Simulation summary

compound & case & theory & remark & ¹⁷O NMR quadrupolar coupling parameter C_Q [MHz] & EFG asymmetry parameter η \\
\hline
low-density a-InGaZnO$_4$ model with ρ = 4.75 g·cm⁻³ & O atom (bonded to 1 In and 2 Ga; 2.97 Å from the defect) at an O vacancy holding one H (charge -1; as H on metal; the missing O was bonded to 3 In; nearest metals In at 2.0 Å, In at 2.2 Å, In at 2.3 Å, Ga at 3.2 Å and Zn at 3.6 Å) & r2SCAN meta-GGA & such values missed their lab check; a learned potential made the glass; it may ionize in a larger cell; metals trap two of the electrons, and in HSE06 such forms are almost never as stable as charge +1 & 6.51 & 0.25 \\